Simulation summary

ωB97M-V//ωB97X-D3(BJ) predicts that the gas-phase dissociation SeH(OtBu)⁺ → SeH⁺ + OtBu (remark: not checked against measurements; the ion is at best metastable) has a dissociation energy at 0 K of 3.68 eV.
ωB97M-V//ωB97X-D3(BJ) predicts that the gas-phase dissociation SnMe2(SiH3)⁻ → SnMe2 + SiH3⁻ (remark: not checked against measurements) has a dissociation energy at 0 K of 2.11 eV.
ωB97M-V//ωB97X-D3(BJ) gives the gas-phase dissociation B(SiH3)Cl2⁺ → BCl2⁺ + SiH3 (remark: not checked against measurements) a dissociation energy at 0 K of 1.24 eV.
ωB97M-V//ωB97X-D3(BJ) gives the gas-phase dissociation NiCp⁻ → Ni + Cp⁻ (remark: not checked against measurements; a ground state's spin is unsure) a dissociation energy at 0 K of 1.76 eV.